Calculated properties

Q: What does DFT-PBEsol give for Ag2In [Immm]?
A: The crystal density is 9.938 g cm⁻³, the average nearest-neighbour interatomic distance is 2.891 angstrom, the length of lattice vector a is 3.250 angstrom, the b lattice parameter is 3.784 angstrom, the cell length c is 8.984 angstrom and the average Ag-site bond length (12 nearest neighbors) is 2.977 angstrom.

Q: What does DFT-r2SCAN give for rhombohedral VNb4 [R-3m, no. 166]?
A: The crystal density is 8.194 g cm⁻³, the average nearest-neighbour interatomic distance is 2.796 angstrom, the length of lattice vector a is 4.584 angstrom, the cell length c is 14.12 angstrom and the average Nb-site bond length (8 nearest neighbors) is 2.817 angstrom.

Task: estimate the DFT-r2SCAN result for Sc2Zn3Ge [R-3m].
Answer: crystal density 5.946 g cm⁻³, average nearest-neighbour interatomic distance 2.716 angstrom, length of lattice vector a 5.090 angstrom, cell length c 13.39 angstrom and average Zn-site bond length (6 nearest neighbors) 2.587 angstrom

Task: estimate the rVV10 result for Mo3S5Te [Cm].
Answer: crystal density 5.325 g cm⁻³, average nearest-neighbour interatomic distance 2.471 angstrom, length of lattice vector a 5.667 angstrom, b lattice parameter 9.810 angstrom, cell length c 6.712 angstrom and ∠(a, c) of the conventional cell 105.8 degrees

Q: What does DFT-r2SCAN give for MoZn2Al [P4/mmm]?
A: The crystal density is 7.410 g cm⁻³, the average nearest-neighbour interatomic distance is 2.661 angstrom, the length of lattice vector a is 3.764 angstrom, the cell length c is 4.013 angstrom and the average Mo-site bond length (12 nearest neighbors) is 2.721 angstrom.

Q: What does DFT-r2SCAN give for Cd2SnHgS2Te2 [Cm]?
A: The crystal density is 5.753 g cm⁻³, the average nearest-neighbour interatomic distance is 2.643 angstrom, the length of lattice vector a is 13.66 angstrom, the b lattice parameter is 4.657 angstrom, the cell length c is 8.011 angstrom and the ∠(a, c) of the conventional cell is 102.1 degrees.

Q: What does DFT-r2SCAN give for monoclinic Ca2AgCuS4 [C2/m, no. 12]?
A: The crystal density is 3.756 g cm⁻³, the average nearest-neighbour interatomic distance is 2.440 angstrom, the length of lattice vector a is 7.752 angstrom, the b lattice parameter is 10.81 angstrom, the cell length c is 4.009 angstrom and the ∠(a, c) of the conventional cell is 91.46 degrees.

Q: What does DFT-PBEsol give for Ge4P5N3 [R3]?
A: The crystal density is 4.854 g cm⁻³, the average nearest-neighbour interatomic distance is 1.939 angstrom, the length of lattice vector a is 7.852 angstrom, the cell length c is 9.369 angstrom, the average distance from N to the nearest atom is 1.725 angstrom and the average distance from P to the nearest atom is 1.877 angstrom.

Task: estimate the DFT-r2SCAN result for tetragonal Mg4CuGa [I422, no. 97].
Answer: crystal density 3.372 g cm⁻³ and average nearest-neighbour interatomic distance 2.730 angstrom

Task: estimate the DFT-r2SCAN result for NbPd2P2 [P-3m1].
Answer: crystal density 7.740 g cm⁻³, average nearest-neighbour interatomic distance 2.397 angstrom, length of lattice vector a 3.879 angstrom, cell length c 6.054 angstrom and average Nb-site bond length (6 nearest neighbors) 2.658 angstrom

Q: What does DFT-PBEsol give for orthorhombic Pr2CuNi3B4 [C222, no. 21]?
A: The crystal density is 7.644 g cm⁻³, the average nearest-neighbour interatomic distance is 2.181 angstrom, the length of lattice vector a is 4.913 angstrom, the b lattice parameter is 10.14 angstrom, the cell length c is 4.925 angstrom and the average Ni-site bond length (4 nearest neighbors) is 2.024 angstrom.

Task: estimate the DFT-PBEsol result for tetragonal KPbSb [P4/nmm, no. 129].
Answer: crystal density 5.386 g cm⁻³, average nearest-neighbour interatomic distance 3.304 angstrom, length of lattice vector a 5.314 angstrom, cell length c 8.037 angstrom and average Pb-site bond length (4 nearest neighbors) 3.182 angstrom

Task: estimate the DFT-r2SCAN result for Mg5S2Te3 [I-4m2].
Answer: crystal density 3.280 g cm⁻³, average nearest-neighbour interatomic distance 2.634 angstrom, length of lattice vector a 4.397 angstrom, cell length c 29.77 angstrom and average Mg-site bond length (4 nearest neighbors) 2.663 angstrom

Q: What does DFT-HSE06 give for rhombohedral Y2In2GaN5 [R-3m, no. 166]?
A: The crystal density is 7.203 g cm⁻³, the average nearest-neighbour interatomic distance is 2.314 angstrom, the length of lattice vector a is 3.329 angstrom, the cell length c is 39.44 angstrom and the average Ga-site bond length (6 nearest neighbors) is 2.241 angstrom.

Q: What does DFT-r2SCAN give for rhombohedral TiMoC [R-3m, no. 166]?
A: The crystal density is 6.804 g cm⁻³, the average nearest-neighbour interatomic distance is 2.104 angstrom, the length of lattice vector a is 3.037 angstrom, the cell length c is 28.56 angstrom and the average Mo-site bond length (3 nearest neighbors) is 2.114 angstrom.

Task: estimate the DFT-PBEsol result for AuGaSe2 [C2].
Answer: crystal density 7.638 g cm⁻³, average nearest-neighbour interatomic distance 2.424 angstrom, length of lattice vector a 4.954 angstrom, b lattice parameter 6.010 angstrom, cell length c 6.209 angstrom and ∠(a, c) of the conventional cell 92.86 degrees